Computed values

| Crystal | Space group | Method | Calculated direct QP gap (G₀W₀+SOC) [eV] | Calculated offset of the smallest direct gap above the band gap in G0W0 with SOC [eV] |
|---|---|---|---|---|
| B1 K1 O2 | R-3c, rhombohedral | G0W0 from r2SCAN | 7.75 | 0.00 |